First-principles data

formula & system & theory & remark & result \\
\hline
oxygen vacancy with incorporated nitrogen near the interface between amorphous HfO$_{2}$ and the amorphous In$_{3}$GaZn$_{2}$O$_{8}$ beneath it & 6.4 Å into the amorphous In3GaZn2O8 from interface 1 & DFT-r2SCAN & one site in one model; the glass itself may hold the carrier; the defect moves or rebonds away from this site; includes a wider rearrangement of the stack; its depth differs with its charge; the same calculation in HSE06 missed its lab check & (+5/+4) charge transition level above the VBM of amorphous In$_{3}$GaZn$_{2}$O$_{8}$ 0.27 eV; (+4/+2) charge transition level above the VBM of amorphous In$_{3}$GaZn$_{2}$O$_{8}$ 0.41 eV \\
oxygen interstitial close to the amorphous Al$_{2}$O$_{3}$/amorphous In$_{3}$GaZn$_{2}$O$_{8}$ interface & 2.8 Å into the amorphous In3GaZn2O8 from interface 1, bonded to 1 In + 1 O + 1 Zn at charge +2, bonded to 1 Al + 2 In + 1 Zn at charge -2 & DFT-HSE06 & one site in one model; a metastable level; the glass itself may hold the carrier; its depth differs with its charge; this method missed its lab check & (-1/-2) charge transition level above the VBM of amorphous In$_{3}$GaZn$_{2}$O$_{8}$ 0.74 eV; thermodynamic transition level (-1/-2), energy below the conduction band minimum of amorphous In$_{3}$GaZn$_{2}$O$_{8}$ 1.53 eV; (-1/-2) charge transition level above the VBM of amorphous Al$_{2}$O$_{3}$ 0.58 eV; thermodynamic transition level (-1/-2), energy below the conduction band minimum of amorphous Al$_{2}$O$_{3}$ 4.86 eV \\